Calculated properties

crystal	space group	system	method	remark	magnetization M [μB per atom]	experimental value
CaNiO	P4_2/mmc	at the lattice parameters of CaNiN	DFT-LDA	-	0.00	-
Co2AlInO8	P-1	FM state	OFR2	-	0.33	-
ScVTa2O8	P2	-	SCAN+rVV10	-	0.17	-
Ti4CoIr8Al3	P4/mmm	under 8 GPa pressure	r2SCAN meta-GGA	-	0.18	-
Fe4ZnGa3	R-3m	-	HSE06 hybrid DFT	-	1.37	-
FeBr3	R-3	under 1 GPa pressure	LDA+U	-	0.00	-
UNI	P4/nmm	-	PBEsol+U+D3(BJ)	doubtful: it relaxed to a cell whose proportions differ from the given one's by over 8%	0.67	-
VO2(R)	-	moments aligned ↑↑↓↓	MS-PBEl	-	0.00	-
Heusler NbCo2Al	Fm-3m	-	SCAN	-	0.50	saturation moment per atom = 0.338 μB (L2_1)
Na2IrF6	P-31m	under 5 GPa pressure	DFT (PBEsol)	-	0.11	-
Hf2TiCrN4	Pmm2	-1.6% biaxial strain in the (100) plane	r2SCAN meta-GGA	-	0.29	-
Hf2SnV2Se10	P-3m1	-	rVV10	-	0.15	-